| compound | space group | functional | electrons per atom (filled shells, Cl 3p) | band centre from the valence band top (filled shells, Cl 3p) [eV] |
|---|---|---|---|---|
| orthorhombic Nd₆N₃S₄Cl | Pnma, orthorhombic | r2SCAN meta-GGA | 5.4 | -5.10 |